[DFT-HSE06] WAs (space group I4₁md, tetragonal): calculated band gap = 0.00 eV